Formula  Space group  System  Functional  Remark  Result  experiment
ScMoN3  Cmcm  -  r2SCAN  -  density 5.022 g/cm³; mean distance to the nearest neighbour 1.921 Å; lattice constant a 3.315 Å; lattice constant b 12.64 Å; lattice constant c 5.772 Å; mean distance from the Sc site to its 7 nearest neighbours 2.291 Å  -
ZrAuCuAl  No. 216  -  EAM (force field)  -  bulk modulus 106 GPa  -
MgZn5GeO8  Immm  -  r2SCAN  -  volume 10.2 Å³ per atom  -
RbBaAs  No. 216  -  PBEsol  -  formation energy -0.70 eV per atom  -
Y₂TeSeF₂  No. 12  +1% (010) biaxial strain, out-of-plane dimension fixed  r2SCAN  doubtful  static dielectric constant 19.8  -
Mg₂SiGeO₆  No. 12  -  HSE06  -  formation energy -2.36 eV per atom  -
Li2CdSnS4  I-42m  -  r2SCAN  -  mean electron effective mass 0.27 electron masses  -
TiHf4  R-3m  -  PBEsol  -  volume 20.5 Å³ per atom  -
Ir₄Cu₃  No. 146  pressurized to 5 GPa  optB86b-vdW  -  calculated band gap 0.00 eV  -
AlN  No. 136  -  LDA  -  energy relative to the wurtzite structure 41.19 meV/atom  -
InAlGaAs₂Sb  No. 8  -  PBEsol  -  bulk modulus 57 GPa  -
Ga4BP5  I-4  on the lattice of Ga4BAs5  HISS  -  calculated band gap 2.52 eV  -
RaSrSTe  R3m  +1% uniaxial strain along [0001]  PET-MAD-S 1.6 (machine-learned potential)  -  energy relative to the unstrained cell 0.348 meV/atom; uniaxial stress, positive in tension 0.289 GPa  -
TiRu₆Rh  No. 225  -  PBEsol  -  volume 13.6 Å³ per atom  -
Ga₂Se₃  No. 44  in the Ga₂S₃ lattice  B3PW91  -  calculated band gap 2.14 eV  unstrained Ga2Se3 (β, Cc): band gap 2.04 eV (77 K, indirect, electroabsorption)
LaYPdGa  No. 38  -  BEEF-vdW  -  density of states within about 0.2 eV of the Fermi level 0.938 states/eV per atom; mean Fermi velocity 2.628 10⁵ m/s  -